compound; symmetry; case; functional; remark; result
MgSn3O4; Amm2; -; rVV10; -; "hole mass (harmonic mean over directions) 0.978 m_e; shear modulus (Hill average) 20.37 GPa; Young's modulus (Hill average) 50.95 GPa"
Al3GaSb3Bi; Pmm2, no. 25; -; PBEsol; -; "hole mass (harmonic mean over directions) 0.091 m_e; shear modulus (Hill average) 27.84 GPa; Young's modulus (Hill average) 70.60 GPa; highest zone-centre vibration of the computed cell 323.1 cm⁻¹; energy of mixing from Ga4Sb3Bi and Al4Sb3Bi in the Pmm2 structure 4.996 meV/atom; Poisson's ratio (Hill average) 0.268"
γ-Ge3N4; Fd-3m; -; GLLB-SC; doubtful; hole mass (harmonic mean over directions) 0.904 m_e
Y4O4TeSe; Cmmm, no. 65; -; LDA; -; hole mass (harmonic mean over directions) 0.477 m_e
SnSi5; P21/m, no. 11; -; WC; doubtful: the gap is so narrow that the bands may be inverted; hole mass (harmonic mean over directions) 0.243 m_e
Hf2ZrS6; C2/m; sheet, 2 layers; PBE+D3(BJ); -; hole mass (harmonic mean over directions) 0.261 m_e
tetragonal CuI; -; atomically thin sheet, number of layers: 1; GLLB-SC; doubtful; hole mass (harmonic mean over directions) 0.640 m_e
Cs2Mg2Br3I3; P-6m2, no. 187; -; BLYP+D3; -; "hole mass (harmonic mean over directions) 1.078 m_e; shear modulus (Hill average) 10.13 GPa; Young's modulus (Hill average) 25.85 GPa; elastic constant C11 34.66 GPa; elastic constant C12 12.58 GPa; elastic constant C13 8.29 GPa"